Crystal  Case  Functional  Remark  Result
gaseous SiH(CH3)3  10 Pa in 100 Pa of N2  unimolecular rate theory on r2SCAN-D4//PBE0-D3(BJ)  the same calculation in ωB97M-V missed its lab check on main-group rates  decadic logarithm of the overall unimolecular decomposition rate by single-step reactions, in s⁻¹, at 100 °C -28.3; decadic logarithm of the overall unimolecular decomposition rate by single-step reactions, in s⁻¹, at 200 °C -19.3; decadic logarithm of the overall unimolecular decomposition rate by single-step reactions, in s⁻¹, at 300 °C -13.0; decadic logarithm of the overall unimolecular decomposition rate by single-step reactions, in s⁻¹, at 400 °C -8.4; temperature at which the total single-step unimolecular decomposition rate constant reaches 0.01 s⁻¹ 610 °C
gas-phase dissociative electron attachment e⁻ + SiBr(OMe)3 → SiBr(OMe)2⁻ + OCH3  -  B2GP-PLYP-D3(BJ)//ωB97X-D3(BJ)  not checked against measurements  thermodynamic energy threshold E_thr at 0 K 3.06 eV
amorphous InGaZnO4 cooled from the melt at 270 K/ps  In atom (bonded to 5 O; to 6 O without the defect; 2.54 Å from the defect) at an O vacancy holding one H (charge +1; as H on metal; the missing O was bonded to 2 In and 2 Ga; nearest metals Ga at 1.8 Å, In at 2.1 Å, Ga at 2.3 Å, In at 2.5 Å and In at 3.6 Å)  r²SCAN  such values missed their lab check, which had only other elements; a learned potential made the glass  ¹¹⁵In NQCC (C_Q) -184 MHz; asymmetry parameter η of the electric field gradient tensor 0.10
amorphous In-Ga-Zn-O (In:Ga:Zn = 1:1:4)  Zn atom (bonded to 4 O; 3.97 Å from the defect) at an O vacancy holding one H (charge +1; as H on metal; the missing O was bonded to 1 Ga and 2 Zn; nearest metals Ga at 1.7 Å, Zn at 1.9 Å, Zn at 2.9 Å, Ga at 3.4 Å and Zn at 3.4 Å)  r²SCAN  not checked against measurements; a learned potential made the glass; without the cell's charged background, about 0.2 eV higher per unit of positive charge; with the core hole its sign may differ  initial-state ΔBE(Zn 1s) vs. the Zn mean in the defect-free film -0.20 eV; initial-state chemical shift of the Zn 1s XPS binding energy from the same atom's defect-free value -0.01 eV